Compound & Symmetry & Case & Theory & Remark & Result \\
\hline
scission of the Si-N bond of Si(NH$_2$)$_2$F-N(SiH$_3$)$_2$ (a Si3N4 model cluster) by OH⁻ in aqueous solution & - & 3 additional explicit water molecules, 1 M etchant, associative mechanism & ωB97M-V/C-PCM//B3LYP-D4 & this method missed its lab check; probably overstates the barrier, as another protonated group would leave first; ωB97M-V's Si-N barriers are far below those from measured etch rates & overall free-energy barrier ΔG‡ (25 °C, largest climb from the reactants or any earlier minimum, even an off-pathway one) 48.9 kJ/mol; per-bond log10 TST rate (rate in s⁻¹) for 1 M etchant at T = 25 °C 4.2 \\
cubic Pd & #225 & O$_{i}$ defect, p(H$_2$O) = p(H$_2$) = 1 bar, assuming no compound formation & r2SCAN & this method missed its lab check on heats of solution; run without spin, though r2SCAN would give the crystal moments & base-10 logarithm of the solid solubility of oxygen at 100 °C in atoms per matrix atom -40.3; base-10 logarithm of the solid solubility of oxygen at 400 °C in atoms per matrix atom -23.2; base-10 logarithm of the solid solubility of oxygen at 800 °C in atoms per matrix atom -15.1 \\
the gas-phase reaction Hf(CH2SiMe3)Cl3 → HfCl3 + CH2SiMe3 & - & - & ωB97M-V//PBE0-D3(BJ) & not checked against measurements & bond dissociation enthalpy at 298 K 339.8 kJ/mol; reaction Gibbs free energy at 298 K and 1 bar 282 kJ/mol; reaction Gibbs free energy at 500 K and 1 bar 242 kJ/mol; reaction Gibbs free energy at 700 K and 1 bar 202 kJ/mol \\
gaseous SnFCl3⁺ & - & doublet, cation of: trichlorofluorotin & ωB97X-D3(BJ) & - & Hirshfeld charge on Sn 0.83 e; Hirshfeld charge on F -0.20 e; min. signed Hirshfeld charge on one Cl atom 0.04 e; maximum Cl partial atomic charge (Hirshfeld) 0.16 e; Hirshfeld spin density on Sn 0.01; Hirshfeld spin density on F 0.00 \\
elementary step Ir(CH$_2$CHCH$_2$)(CO)$_3$* → Ir(CH$_2$CCH$_2$)(CO)$_3$* + H* on the Si-terminated (011) surface of IrSi (axes b < a < c) & - & - & r2SCAN+rVV10//rev-vdW-DF2 & this method puts whole depositions too far uphill & ΔE$_{rxn}$ (species adsorbed separately) -0.46 eV \\
gaseous Mo(NtBu)(NH2)⁻ & - & triplet, anion of: amido(tert-butylimido)molybdenum & ωB97X-D3(BJ) & - & shortest Mo–N bond length (central atom to ligand) 1.747 Å; longest centre–ligand distance r$_{max}$(Mo–N) 2.025 Å; N–Mo–N interatomic angle 152 ° \\
cubic Cu & #225 & Ag solute atom at the (111) surface, substitutional Ag in the Cu edge row of a close-packed step (type B, triangular microfacet), Ag–Ag spacing 7.6 Å along the step, unreconstructed vicinal (332) with 11.7 Å terraces & PBEsol & converged only to about 0.04 eV & work function change relative to the clean surface -0.02 eV \\
(CH$_3$)$_3$CN* → CH$_3$C(CH$_2$)(CH$_3$)N* + H* on the Si-terminated Mo$_3$Si(110) surface & - & - & harmonic transition-state theory on rev-vdW-DF2 & this method missed its lab check on barriers & decadic logarithm of the forward rate coefficient in s⁻¹ at 200 °C -0.4; decadic logarithm of the forward rate coefficient in s⁻¹ at 300 °C 1.8; decadic logarithm of the forward rate coefficient in s⁻¹ at 400 °C 3.4; log10 of the reverse rate coefficient in s⁻¹ per surface site at 300 °C, for unit coverages of the reacting species 4.0 \\